First-principles data

compound & space group & system & theory & remark & result \\
\hline
ZnNiGeO4 & Pnma & neutral O vacancy & r2SCAN+U & - & M_tot(with vacancy) − M_tot(pristine) 0.00 μ_B \\
Cu₁₀Hg₃Zn₂Sn₅S₂₀ & C2, no. 5 & Ru dopant on a Cu site (RuCu) & the study of a defect (r2SCAN, against HSE06's band edges) & - & E_f(defect) at EF = (EV + EC)/2 for the most favorable chemical potentials 2.59 eV \\
Gd₂Si₂O₇ & P2₁/c, no. 14 & - & DFT (r2SCAN) & - & incompressibility 113 GPa \\
LiGe₂N₃ & Cmc2₁, no. 36 & - & r2SCAN, without spin-orbit coupling, at 300 K & - & m*_DOS,e 0.32 m_e; hole DOS mass 4.17 m_e \\
(3 1 3̄)-oriented Ga₃BN₄ surface & Cm, no. 8 & - & r2SCAN+rVV10 & - & E_surf 1.6 J/m^2 \\
Sc5Si3 & P63/mcm & - & DFT (r2SCAN) & - & magnetization M 0.0 μ_B/atom \\
V₁₆Se₁₅I & Cm, no. 8 & - & DFT (r2SCAN) & - & ΔEf -1.0 eV atom⁻¹ \\
Li₄Ni₃Ti₅O₁₆ & Cm, no. 8 & - & r2SCAN+U+rVV10 & the magnetic order is undecided & maximum local magnetic moment 1.64 μ_B; magnetisation μ0M 0.17 T; energy by which FM order is favored over the best competing order -1 meV per magnetic atom \\
Zr2RuOs & Fm-3m & - & DFT (r2SCAN) & - & incompressibility 206 GPa \\
Li₂Ga₂TeS₃ & C2, no. 5 & - & derived from HSE06, and from the study of doping limits (r2SCAN+rVV10, against HSE06's band edges) & - & energy span from the hole-doping limit to the electron-doping limit 1.89 eV \\
Cd2OSe & I-42d & interstitial Na & a hydrogen-like model (on r2SCAN's band mass) & a hydrogen-like estimate & donor depth below Ec 0.01 eV; deepest defect transition level, from the nearer of the VBM and CBM 0.01 eV \\
α-NaFeO2-type KBiS₂ & - & - & r2SCAN+rVV10 & - & magnetization M 0.0 μ_B/atom \\
(0 0 1)-oriented Ag₂HgGeSe₄ surface & I4̄2m, no. 121 & - & the study of adsorption in HSE06 (starting from r2SCAN+rVV10's structures) & - & ΔE_ads(CO) at the HSE06 level -0.10 eV \\
C₄N₆ & Cmce, no. 64 & - & DFT (r2SCAN) & - & theoretical min. direct gap 1.71 eV \\
TbMnO3 & P63cm & - & DFT (r2SCAN) & - & noncollinear (NCL) energy gain ΔE vs. the lowest collinear (CL) state 5.0 meV per magnetic atom; stabilisation energy of non-collinear magnetic order at fixed crystal structure 5.1 meV per magnetic atom; stabilisation energy of non-coplanar magnetic order with respect to the lowest-energy planar or collinear order 0.0 meV per magnetic atom; stabilisation energy of the lowest-energy order found (collinear or non-collinear) with respect to the candidate's own magnetic order 5.0 meV per magnetic atom; ∠(Si, Sj) for the closest spins that are neither parallel nor antiparallel 120 degrees; stabilization energy of the lowest collinear or noncollinear state relative to the ferromagnet 41 meV per magnetic atom \\
LaPdCuGa₂ & P4/nmm, no. 129 & face: (0 0 1) & DFT (PBEsol) & - & γ_(001) for the most stable termination 0.84 J/m^2; work function of the most stable (001) termination 2.22 eV \\
YZr4N5 & I4/m & - & DFT (r2SCAN) & - & crystal elongation from the Wulff construction 1; particle flatness (Wulff model) 1.02; weighted surface energy of the Wulff shape 1.472 J/m^2; formation energy of a 5 nm nanoparticle -1.760 eV atom⁻¹; Wulff crystal sphericity 0.81 \\
Tm₂AlC & P6₃/mmc, no. 194 & - & DFT (r2SCAN) & - & average volume per atom 21 Å^3/atom \\
TaVO4 & I41md & - & r2SCAN+rVV10 & - & D_calc 7.47 g/cm^3; energy above the convex hull of competing phases -35 meV/atom; cohesive energy 7.10 eV atom⁻¹ \\
MnAlCl₆ & P1, no. 1 & - & r2SCAN+rVV10 & - & theoretical band-gap energy 0.7 eV \\
La₄Ni₂Ru & I4̄2d, no. 122 & - & r2SCAN+rVV10 & - & average volume per atom 25 Å^3/atom \\
GaIrO₄ & I4₁md, no. 109 & - & DFT (r2SCAN) & - & ΔEf -1.4 eV atom⁻¹ \\
Zn₃Ni₃₆VO₄₀ & P1̄, no. 2 & - & hybrid DFT (HSE06) & the magnetic order is undecided & maximum local magnetic moment 2.24 μ_B; magnetisation μ0M 0.08 T; energy by which FM order is favored over the best competing order -88 meV per magnetic atom \\
(1 1 1̄)-oriented CdZn₃₁O₁₆Se₁₆ surface & C2, no. 5 & - & DFT (r2SCAN) & - & E_surf 0.6 J/m^2 \\